Simulation summary

[HSE06 hybrid DFT] (100) Ag2Te2Se surface (C2/m), slab thickness = 3.5 Å: density of states within about 0.2 eV of the Fermi level = 0.419 states/eV per atom
[r2SCAN meta-GGA] NiZrP2 (nickel zirconium phosphide) (P4/nmm), (100) facet, slab thickness = 3.6 Å: density of states within about 0.2 eV of the Fermi level = 0.446 states/eV per atom
[HSE06 hybrid DFT] Hf2CSb (R-3m): density of states within about 0.2 eV of the Fermi level = 0.397 states/eV per atom, mean Fermi velocity = 6.358 10⁵ m/s
[r2SCAN meta-GGA] V4InC2Sb (P-6m2): density of states within about 0.2 eV of the Fermi level = 0.687 states/eV per atom
[r2SCAN meta-GGA] Hf2CuGe (hafnium copper germanide) (P21/m), (010) facet, slab thickness = 5.6 Å: density of states within about 0.2 eV of the Fermi level = 0.809 states/eV per atom
[HSE12s] Fe2Co (I4/mmm): density of states within about 0.2 eV of the Fermi level = 0.246 states/eV per atom, spin polarisation near the Fermi level = -14.75 %, largest spin moment on one atom = 3.335 μB
[WC] MnRhTe (F-43m), (110) surface, 8.6 Å film: density of states within about 0.2 eV of the Fermi level = 0.480 states/eV per atom, spin polarisation near the Fermi level = 84.75 %, largest spin moment on one atom = 4.062 μB
[WC] Ti-Mo-Al compound TiMoAl2 (Imm2): density of states within about 0.2 eV of the Fermi level = 0.730 states/eV per atom, mean Fermi velocity = 2.576 10⁵ m/s
[mBEEF] Ti-Fe-Ga compound Ti3Fe2Ga (P4/mmm), (101) facet, slab thickness = 8.3 Å: density of states within about 0.2 eV of the Fermi level = 0.588 states/eV per atom
[r2SCAN meta-GGA] Sr-Ir-Pd-Ga compound SrIrPdGa2 (P4/nmm), (100) facet, slab thickness = 8.7 Å (remark: doubtful): density of states within about 0.2 eV of the Fermi level = 0.427 states/eV per atom
[HSE06 hybrid DFT] Au2SnSb (R-3m), (11-20) surface, 8.1 Å film: density of states within about 0.2 eV of the Fermi level = 0.404 states/eV per atom
[r²SCAN+SOC] Ta-Tc-Ir-Al compound TaTcIrAl (F-43m): density of states within about 0.2 eV of the Fermi level = 0.028 states/eV per atom
[DFT (PBEsol)] LaIrAl (P-62m): density of states within about 0.2 eV of the Fermi level = 0.715 states/eV per atom, shear modulus (Hill average) = 35.93 GPa, Young's modulus (Hill average) = 97.34 GPa, elastic constant C11 = 140.1 GPa, elastic constant C12 = 79.80 GPa, elastic constant C13 = 101.6 GPa
[r2SCAN meta-GGA] BaMg2Ge2 (barium magnesium germanide), thin film exposing the (100) face, thickness t ≈ 9 Å: density of states within about 0.2 eV of the Fermi level = 0.286 states/eV per atom
[DFT (PBEsol)] V-Sn compound VSn (P6/mmm) (remark: doubtful: the average over energy may be far from the value at the Fermi level itself, and can even change the other way): density of states within about 0.2 eV of the Fermi level = 0.839 states/eV per atom
[HSEsol] Ca-Au-Zn compound CaAuZn2 (Cmcm), (001) facet, slab thickness = 10.2 Å (remark: doubtful): density of states within about 0.2 eV of the Fermi level = 0.371 states/eV per atom